First-principles data

We ran r2SCAN on Na₃WO₄F in No. 62 and found that its mean on site force constant (Na) is 57 N/m, its mean on site force constant (W) is 1090 N/m, its mean on site force constant (O) is 273 N/m and its mean on site force constant (F) is 79 N/m.
When Sc6VO12 in R-3 is calculated with r2SCAN (remark: has imaginary modes; may be too low, without LO-TO splitting), the highest phonon frequency is 720 cm-1.
We ran r2SCAN+SOC on electrons in Cs3VO(CO3)(O2)2 in Cm (remark: The electrons are so heavy that they may hop rather than move in bands, which the calculation assumes) and found that its Seebeck coefficient at 300 K (doping 1e+18 per cm³) is -696 μV/K, its Seebeck coefficient at 300 K (doping 1e+19 per cm³) is -498 μV/K, its Seebeck coefficient at 300 K (doping 1e+20 per cm³) is -301 μV/K and its Seebeck coefficient at 300 K (doping 1e+21 per cm³) is -113 μV/K.
When In2AlAs3 in I-4m2 is calculated with HSE06+SOC, the undoped Seebeck coefficient (600 K) is -640 μV/K and the undoped Seebeck coefficient (900 K) is -420 μV/K.
We ran r2SCAN+rVV10 on SmBr3 in Cmcm (at 300 K) and found that its median speed (heat carriers along the best direction) is 1.6 km/s and its median lifetime (heat carriers along the best direction) is 8.7 ps.
When orthorhombic acetic acid (C₂H₄O₂) is calculated with r2SCAN+rVV10, the mean on site force constant (C) is 878 N/m, the mean on site force constant (H) is 222 N/m and the mean on site force constant (O) is 500 N/m.
When YScO2Te in P21/m is calculated with r2SCAN (remark: without LO-TO splitting), the top optical phonon is 546 cm⁻¹.
We ran r2SCAN on chalcopyrite silver aluminum telluride and found that its Frohlich coupling (hole) is 0.36 and its Frohlich coupling (electron) is 0.21.